bare TiN(100), reaction Mo(CO)6 → Mo(CO)5* + CO* at a full inhibitor layer of 2,2,6,6-tetramethyl-3,5-heptanedione (enol) (bound by Hthd → C11H19O2* + ½ H2; 1.7 per nm²), 1.78 nm² cell
functional: rev-vdW-DF2//r²SCAN+rVV10
remark: not checked against measurements; an unconfirmed saddle; its electronic state is in doubt
activation energy E_a referenced to the adsorbed state: 1.04 eV